{"compound": "intermediate in the aqueous cleavage of the Si-O bond of Si(CH2OH)(OH)2-OSiH3 (a cluster model of a low-k film or a silane's monolayer) by water (helped by H3PO4)", "system": "3 further explicit waters, etchant at 1 mol/L, associative path; at this point: adduct", "method": "ωB97M-V/SMD//B3LYP-D4", "Wiberg bond order between the central Si and the leaving O": 0.50, "net atomic charge of the silicon centre from intrinsic atomic orbitals [e]": 1.75, "IAO atomic charge on the departing O atom [e]": -1.01}
{"compound": "the second transition state in the aqueous cleavage of the Si-O bond of Si(OH)3-OH by HF", "system": "4 further explicit waters, etchant at 1 mol/L, associative path; at this point: H transfer", "method": "ωB97M-V/SMD//B3LYP-D4", "Wiberg bond order between the central Si and the leaving O": 0.48, "net atomic charge of the silicon centre from intrinsic atomic orbitals [e]": 1.92, "IAO atomic charge on the departing O atom [e]": -0.80}
{"compound": "the second transition state in the aqueous cleavage of the Si-O bond of SiF3-OAl(OH)3⁻ (a cluster model of a silicate of Al) by HF with H3O⁺", "system": "3 further explicit waters, etchant at 1 mol/L, its parts already together, associative path; at this point: H transfer", "method": "ωB97M-V/SMD//B3LYP-D4", "Wiberg bond order between the central Si and the leaving O": 0.62, "net atomic charge of the silicon centre from intrinsic atomic orbitals [e]": 2.06, "IAO atomic charge on the departing O atom [e]": -0.94}
{"compound": "first transition state in the aqueous acid hydrolysis of the Si-O bond of Si(OH)F2-OSiH3 (a cluster model of SiO2) with H3O⁺", "system": "6 further explicit waters, etchant at 1 mol/L, associative path; at this point: Si-O forms", "method": "ωB97M-V/SMD//B3LYP-D4", "Wiberg bond order between the central Si and the leaving O": 0.73, "net atomic charge of the silicon centre from intrinsic atomic orbitals [e]": 2.01, "IAO atomic charge on the departing O atom [e]": -1.01, "bond order (Wiberg) of the nascent Si–O bond": 0.21}
{"compound": "SiF3–OSn(OH)3 molecule in water", "system": "before any attack on the bond shown by the dash", "method": "ωB97M-V/SMD//B3LYP-D4", "Wiberg bond order between the central Si and the leaving O": 0.87, "net atomic charge of the silicon centre from intrinsic atomic orbitals [e]": 2.13, "IAO atomic charge on the departing O atom [e]": -1.03, "highest occupied molecular orbital (HOMO) energy [eV]": -11.741, "lowest unoccupied MO energy (orbital may be spatially diffuse) [eV]": -0.347}
{"compound": "the second transition state in the aqueous cleavage of the Si-O bond of Si(OH)3-OPO(OH)2 (a cluster model of phosphosilicate glass) by F⁻ with NH4⁺", "system": "3 further explicit waters, etchant at 1 mol/L, its parts already together, associative path; at this point: Si-O breaks", "method": "ωB97M-V/SMD//B3LYP-D4", "Wiberg bond order between the central Si and the leaving O": 0.23, "net atomic charge of the silicon centre from intrinsic atomic orbitals [e]": 1.95, "IAO atomic charge on the departing O atom [e]": -1.02}
{"compound": "first transition state for cleavage of the Si–O bond in the SiO2 cluster model Si(OH)2F-OSiH3 by HF2⁻ in aqueous solution", "system": "2 further explicit waters, etchant at 1 mol/L, associative path; at this point: Si-F forms", "method": "ωB97M-V/SMD//B3LYP-D4", "Wiberg bond order between the central Si and the leaving O": 0.70, "net atomic charge of the silicon centre from intrinsic atomic orbitals [e]": 1.96, "IAO atomic charge on the departing O atom [e]": -1.02, "bond order (Wiberg) of the nascent Si–F bond": 0.21}
{"compound": "fourth transition state in the aqueous cleavage of the Si-O bond of Si(NH2)3-OSiH3 (a cluster model of silicon oxynitride) by two HF", "system": "3 further explicit waters, etchant at 1 mol/L, its parts already together, associative path; at this point: Si-O breaks", "method": "ωB97M-V/SMD//B3LYP-D4", "Wiberg bond order between the central Si and the leaving O": 0.10, "net atomic charge of the silicon centre from intrinsic atomic orbitals [e]": 1.89, "IAO atomic charge on the departing O atom [e]": -1.06}